r²SCAN+rVV10 gives Pr3OsI3 (#11) an Os-site Vzz of -9.27 ×10²¹ V/m², an Os quadrupolar asymmetry parameter ηQ of 0.32, a magnitude of e²qQ/h at the Os site of 193 MHz and a highest-frequency Os NQR line of 98.0 MHz. DFT (r2SCAN) gives Ti3PdAu (#107) an Au-site Vzz of -24.1 ×10²¹ V/m² and an Au quadrupolar asymmetry parameter ηQ of 0.00. DFT (r2SCAN) predicts that FeNi2AuN (#123) has an Au-site Vzz of -1.73 ×10²¹ V/m², an Au quadrupolar asymmetry parameter ηQ of 0.00, a magnitude of e²qQ/h at the Au site of 22.9 MHz and a highest-frequency Au NQR line of 11.5 MHz. DFT (r2SCAN) gives HfRhIrGa (#119) an Ir-site Vzz of 9.85 ×10²¹ V/m², an Ir quadrupolar asymmetry parameter ηQ of 0.00, a magnitude of e²qQ/h at the Ir site of 194 MHz and a highest-frequency Ir NQR line of 97.1 MHz. DFT (r2SCAN) gives Hf2VAuN (#123) an Au-site Vzz of -9.02 ×10²¹ V/m², an Au quadrupolar asymmetry parameter ηQ of 0.00, a magnitude of e²qQ/h at the Au site of 119 MHz and a highest-frequency Au NQR line of 59.7 MHz. DFT (r2SCAN) gives Zr2Rh2Au (P4/mbm) an Au-site Vzz of 34.5 ×10²¹ V/m², an Au quadrupolar asymmetry parameter ηQ of 0.00, a magnitude of e²qQ/h at the Au site of 457 MHz and a highest-frequency Au NQR line of 228 MHz. DFT (r2SCAN) gives SrMg2PtSi (I4mm) a Pt-site Vzz of -20.2 ×10²¹ V/m², a Pt quadrupolar asymmetry parameter ηQ of 0.00 and a Si-site Vzz of 0.85 ×10²¹ V/m². r²SCAN+rVV10 predicts that AuGaTe2 (#1) has an Au-site Vzz of 38.8 ×10²¹ V/m², an Au quadrupolar asymmetry parameter ηQ of 0.11, a magnitude of e²qQ/h at the Au site of 513 MHz and a highest-frequency Au NQR line of 257 MHz. DFT (r2SCAN) gives Ca2Pt4AuGe3 (#115) an Au-site Vzz of -4.09 ×10²¹ V/m² and an Au quadrupolar asymmetry parameter ηQ of 0.00. r²SCAN+rVV10 predicts that Rb3AuCl6 (#14) has an Au-site Vzz of -3.86 ×10²¹ V/m², an Au quadrupolar asymmetry parameter ηQ of 0.25, a magnitude of e²qQ/h at the Au site of 51.1 MHz and a highest-frequency Au NQR line of 25.8 MHz. DFT (r2SCAN) predicts that Na2Ti2Sb2O (#139) has a Na-site Vzz of 0.09 ×10²¹ V/m², a Na quadrupolar asymmetry parameter ηQ of 0.29, a magnitude of e²qQ/h at the Na site of 0.234 MHz, a highest-frequency Na NQR line of 0.118 MHz and a Ti quadrupolar asymmetry parameter ηQ of 0.21. DFT (r2SCAN) predicts that Rb4Hg2O (#12) has a Hg-site Vzz of -6.51 ×10²¹ V/m², a Hg quadrupolar asymmetry parameter ηQ of 0.98, a magnitude of e²qQ/h at the Hg site of 60.9 MHz and a highest-frequency Hg NQR line of 35.0 MHz. DFT (r2SCAN) gives Mg3PtAu2Ga3 (#189) an Au-site Vzz of 25.3 ×10²¹ V/m², an Au quadrupolar asymmetry parameter ηQ of 0.00, a magnitude of e²qQ/h at the Au site of 335 MHz and a highest-frequency Au NQR line of 167 MHz. DFT (r2SCAN) predicts that FePt2Sn4 (#166) has a Pt-site Vzz of -7.05 ×10²¹ V/m² and a Pt quadrupolar asymmetry parameter ηQ of 0.01. r²SCAN+rVV10 gives Sr6AuN (#12) an Au-site Vzz of 9.69 ×10²¹ V/m², an Au quadrupolar asymmetry parameter ηQ of 0.98, a magnitude of e²qQ/h at the Au site of 128 MHz, a highest-frequency Au NQR line of 73.6 MHz, a N-site Vzz of 0.25 ×10²¹ V/m² and a N quadrupolar asymmetry parameter ηQ of 0.81. DFT (r2SCAN) predicts that Y2Ir3AuGe4 (#115) has an Au-site Vzz of 11.7 ×10²¹ V/m², an Au quadrupolar asymmetry parameter ηQ of 0.00, a magnitude of e²qQ/h at the Au site of 155 MHz and a highest-frequency Au NQR line of 77.3 MHz. DFT (r2SCAN) predicts that Ba2AuGe3 (#69) has an Au-site Vzz of 34.3 ×10²¹ V/m², an Au quadrupolar asymmetry parameter ηQ of 0.04, a magnitude of e²qQ/h at the Au site of 454 MHz and a highest-frequency Au NQR line of 227 MHz. DFT (r2SCAN) gives YIr4Ge6 (#121) an Ir-site Vzz of -8.46 ×10²¹ V/m², an Ir quadrupolar asymmetry parameter ηQ of 1, a magnitude of e²qQ/h at the Ir site of 167 MHz and a highest-frequency Ir NQR line of 96.3 MHz. DFT (r2SCAN) predicts that Hf2Co2Ir2GaAl (#115) has a Co-site Vzz of 0.24 ×10²¹ V/m², an Ir-site Vzz of 1.50 ×10²¹ V/m² and an Ir quadrupolar asymmetry parameter ηQ of 0.08. DFT (r2SCAN) gives TbIr2B2 (#70) an Ir-site Vzz of 24.1 ×10²¹ V/m², an Ir quadrupolar asymmetry parameter ηQ of 0.04, a magnitude of e²qQ/h at the Ir site of 475 MHz and a highest-frequency Ir NQR line of 238 MHz. DFT (r2SCAN) predicts that Cs2HgB9Se9 (P-1) has a Hg-site Vzz of 58.4 ×10²¹ V/m², a Hg quadrupolar asymmetry parameter ηQ of 0.29, a magnitude of e²qQ/h at the Hg site of 547 MHz and a highest-frequency Hg NQR line of 277 MHz. r²SCAN+rVV10 gives BaAuSe2 (#99) an Au-site Vzz of 18.6 ×10²¹ V/m² and an Au quadrupolar asymmetry parameter ηQ of 0.00. DFT (r2SCAN) gives Ba2UOsO8 (#2) an Os-site Vzz of 9.66 ×10²¹ V/m² and an Os quadrupolar asymmetry parameter ηQ of 0.73. DFT (r2SCAN) predicts that La5Cu (#12) has a Cu-site Vzz of -2.63 ×10²¹ V/m², a Cu quadrupolar asymmetry parameter ηQ of 0.10, a magnitude of e²qQ/h at the Cu site of 14.0 MHz and a highest-frequency Cu NQR line of 7.00 MHz.